- orthorhombic magnesium cobalt copper oxide (MgCoCuO3) (space group Pmn2_1): GGA-PBEsol (remark: doubtful: the cell and its end members may not have kept one structure) mixing enthalpy with respect to Pmmn MgCu2O3 and Pmmn MgCo2O3 11.51 meV/atom